LaYAl2O6 (space group R32) by WC → mean electron effective mass 1.28 m_e
HfZrTiO6 (space group P3m1) by DFT-PBE → mean electron effective mass 1.75 m_e
Na2TeO3 (space group Pma2), +0.75% uniaxial strain along [100] by DFT-PBE → mean electron effective mass 0.99 m_e
RbK2Mn2F7 (space group I4/mmm), +1.5% biaxial strain in the (001) plane, other dimensions held by DFT-PBE (remark: not the ground state) → mean electron effective mass 0.52 m_e
Ba2ZrPbO6 (space group Fm-3m), +1.5% biaxial strain in the (111) plane, other dimensions held by r2SCAN+rVV10 → mean electron effective mass 0.37 m_e
orthorhombic MgSiN2, +1% biaxial strain in the (010) plane by DFT-PBE → mean electron effective mass 0.34 m_e
GaAl3P3As (space group Cm), +2% biaxial strain in the (001) plane, other dimensions held by PBEsol+D3(BJ) → mean electron effective mass 0.38 m_e
NaHZnSiO4 (space group P212121), +2.25% biaxial strain in the (100) plane by DFT-PBEsol → mean electron effective mass 0.44 m_e
In3GaTe4 (space group P3m1), -1% biaxial strain in the (0001) plane by PBE+D3(BJ) (remark: doubtful: the gap is so narrow that the bands may be inverted) → mean electron effective mass 0.06 m_e
LaYSc2O6 (space group P-3m1), +3.6% shear strain between [11-20] and [0001] by DFT-PBEsol → mean electron effective mass 0.95 m_e
ZrNBr, atomically thin sheet, -1% biaxial strain in its plane by DFT (LDA) → mean electron effective mass 0.57 m_e
Pb2ZrSnO6 (space group P4/mmm) by DFT-PBE → mean electron effective mass 0.30 m_e
hexagonal La2O3 (space group P-3m1), -3% biaxial strain in the (0001) plane by DFT (LDA) → mean electron effective mass 1.20 m_e
SnGeTi2O8 (space group P3), at 3 GPa by DFT-r2SCAN → mean electron effective mass 1.35 m_e
Cu2BiSbS4 (space group P21/m) by DFT-PBE → mean electron effective mass 0.48 m_e
ScAlN2 (space group P-4m2) by DFT-PBEsol → mean electron effective mass 0.61 m_e
Ge4S2SeTe (space group Cm), -1.5% uniaxial strain along [001] by DFT-PBEsol (remark: doubtful: the gap is so narrow that the bands may be inverted) → mean electron effective mass 0.12 m_e
Cs2SiCl2F4 (space group I4/mmm), -1% biaxial strain in the (110) plane by DFT-r2SCAN → mean electron effective mass 0.51 m_e
GaAlPSb (space group Cm) by PBE+D3(BJ) → mean electron effective mass 0.11 m_e
alpha-Si3N4 by DFT-PBE → mean electron effective mass 0.70 m_e; vs lab value: Si3N4 (amorphous): electron mass 0.5 m_e (film, approximate value)
Ge3N4 (space group I-43d) by GLLB-SC → mean electron effective mass 0.23 m_e
GeSi3O8 (space group Cmmm), +1.6% biaxial strain in the (001) plane by DFT (LDA) → mean electron effective mass 0.47 m_e
CdZnSSe (space group P3m1), +0.75% biaxial strain in the (0001) plane by PBEsol+D3(BJ) → mean electron effective mass 0.10 m_e
beta-quartz SiO2, +3% biaxial strain in the (10-10) plane by DFT-PBEsol → mean electron effective mass 0.52 m_e; vs lab value: SiO2 (amorphous): electron mass 0.5 m_e (film, tunnelling effective mass, thermally grown thin oxide, Fowler-Nordheim tunnelling)